Compound; System; Method; Remark; Result
a-Ga-Zn-O (cation ratio Ga:Zn = 1:5); "Zn atom (bonded to 3 O; 3.54 Å from the defect) at interstitial H (charge -1; as a hydroxyl; nearest metals Zn at 2.5 Å, Zn at 2.5 Å, Zn at 2.6 Å, Zn at 2.6 Å and Zn at 2.9 Å)"; LAK on r2SCAN geometries; "such values missed their lab check; a learned potential made the glass; it may ionize in a larger cell; metals trap two of the electrons, and in HSE06 such forms are almost never as stable as charge +1; includes a lasting rearrangement of the glass"; C_Q (e²qQ/h) of ⁶⁷Zn 13.9 MHz
a-In-Zn-O (cation ratio In:Zn = 1:2); "Zn atom (bonded to 4 O; 2.87 Å from the defect) at interstitial H (charge +1; as a hydroxyl; nearest metals Zn at 2.2 Å, In at 2.5 Å, In at 2.7 Å, Zn at 2.8 Å and Zn at 2.9 Å)"; LAK on r2SCAN geometries; "such values missed their lab check; a learned potential made the glass"; C_Q (e²qQ/h) of ⁶⁷Zn 21.8 MHz
a-InGaZnO (In:Ga:Zn = 1:2:1); Zn atom (bonded to 4 O at 1.88 to 2.11 Å), defect-free, melt-quenched sample 8; r²SCAN; "such values missed their lab check; a learned potential made the glass; the sign means little, as η is near 1"; "C_Q (e²qQ/h) of ⁶⁷Zn 23.8 MHz; electric-field-gradient (EFG) asymmetry η 0.93"
a-InGaZnO (In:Ga:Zn = 2:1:3); "Zn atom (bonded to 4 O; to 5 O without the defect; 2.53 Å from the defect) at an O vacancy (charge +2; the missing O was bonded to 2 Ga and 2 Zn; nearest metals Ga at 1.9 Å, Zn at 2.4 Å, Ga at 2.4 Å, Zn at 2.5 Å and Zn at 3.6 Å)"; HSE06 on r2SCAN geometries; "such values missed their lab check; a learned potential made the glass; includes a lasting rearrangement of the glass"; C_Q (e²qQ/h) of ⁶⁷Zn 25.4 MHz
a-Ga-Zn-O (cation ratio Ga:Zn = 1:1); "Zn atom (neighbours O at 1.97, 2.00 and 2.06 Å; H at 1.58 Å; nearest metal Zn at 2.78 Å; 1.58 Å from the defect) at an O vacancy holding one H (charge +1; as H on metal; the missing O was bonded to 1 Ga and 2 Zn; nearest metals Zn at 1.6 Å, Zn at 1.9 Å, Ga at 2.8 Å, Ga at 3.2 Å and Ga at 3.4 Å)"; LAK on r2SCAN geometries; "such values missed their lab check; a learned potential made the glass; includes a lasting rearrangement of the glass"; "C_Q (e²qQ/h) of ⁶⁷Zn -22.1 MHz; electric-field-gradient (EFG) asymmetry η 0.75"
amorphous Ga-Zn oxide (Ga:Zn = 1:2); "Zn atom (bonded to 4 O; 2.73 Å from the defect) at an O vacancy holding one H (charge -1; as H on metal; the missing O was bonded to 4 Zn; nearest metals Zn at 1.8 Å, Zn at 1.8 Å, Zn at 2.0 Å, Zn at 2.2 Å and Ga at 3.1 Å)"; HSE06 on r2SCAN geometries; "such values missed their lab check; a learned potential made the glass; it may ionize in a larger cell; metals trap two of the electrons, and in HSE06 such forms are almost never as stable as charge +1"; C_Q (e²qQ/h) of ⁶⁷Zn 15.7 MHz
amorphous InGaZnO4 (cooled at 3 K/ps); "Zn atom (bonded to 4 O; 2.67 Å from the defect) at an O vacancy with one H 4.4 Å away (charge +1; as H on metal; the missing O was bonded to 2 Ga and 1 Zn; the metals nearest to the vacant site are Ga at 1.8 Å, Ga at 2.0 Å, Zn at 2.7 Å, Zn at 2.9 Å and Zn at 3.2 Å)"; HSE06 on r2SCAN geometries; "such values missed their lab check; a learned potential made the glass"; C_Q (e²qQ/h) of ⁶⁷Zn 31.7 MHz
amorphous In-Zn oxide (In:Zn = 1:5); "Zn atom (bonded to 4 O; 2.46 Å from the defect) at interstitial H (charge -1; as a hydroxyl; nearest metals Zn at 2.5 Å, Zn at 2.5 Å, Zn at 2.5 Å, Zn at 2.6 Å and Zn at 3.1 Å)"; HSE06 on r2SCAN geometries; "such values missed their lab check; a learned potential made the glass; it may ionize in a larger cell; metals trap two of the electrons, and in HSE06 such forms are almost never as stable as charge +1"; C_Q (e²qQ/h) of ⁶⁷Zn 14.3 MHz
a-In-Zn-O (cation ratio In:Zn = 1:3); "Zn atom (with a share of the trapped electrons; neighbours O at 1.98, 2.06 and 2.07 Å; nearest metal Zn at 2.45 Å; 1.9 Å from the defect) at an O vacancy (charge 0; the missing O was bonded to 1 In and 3 Zn; nearest metals Zn at 1.8 Å, Zn at 1.9 Å, In at 2.2 Å, Zn at 2.8 Å and Zn at 3.4 Å)"; LAK on r2SCAN geometries; "such values missed their lab check; a learned potential made the glass"; "C_Q (e²qQ/h) of ⁶⁷Zn 44.9 MHz; electric-field-gradient (EFG) asymmetry η 0.14"
amorphous In-Ga-Zn oxide (In:Ga:Zn = 2:1:2); "Zn atom (bonded to 4 O; 3.93 Å from the defect) at an O vacancy with one H 2.2 Å away (charge -1; as H on metal; the missing O was bonded to 1 In and 3 Zn; the metals nearest to the vacant site are Zn at 1.5 Å, In at 1.9 Å, Zn at 2.4 Å, Zn at 2.5 Å and Zn at 3.7 Å)"; HSE06 on r2SCAN geometries; "such values missed their lab check; a learned potential made the glass; metals trap two of the electrons, and in HSE06 such forms are almost never as stable as charge +1"; C_Q (e²qQ/h) of ⁶⁷Zn 14.4 MHz
amorphous In-Ga-Zn oxide (In:Ga:Zn = 1:3:6); "Zn atom (bonded to 4 O; 3.50 Å from the defect) at an O vacancy holding one H (charge -1; as H on metal; the missing O was bonded to 1 Ga and 3 Zn; nearest metals Zn at 1.5 Å, Ga at 1.7 Å, Zn at 2.0 Å, Zn at 2.3 Å and Ga at 3.4 Å)"; LAK on r2SCAN geometries; "such values missed their lab check; a learned potential made the glass; metals trap two of the electrons, and in HSE06 such forms are almost never as stable as charge +1"; C_Q (e²qQ/h) of ⁶⁷Zn 31.2 MHz
a-InGaZnO (In:Ga:Zn = 1:4:1); Zn atom (bonded to 3 O at 1.91 to 1.93 Å), defect-free, melt-quenched sample 4; r²SCAN; "such values missed their lab check; a learned potential made the glass"; "C_Q (e²qQ/h) of ⁶⁷Zn 47.9 MHz; electric-field-gradient (EFG) asymmetry η 0.31"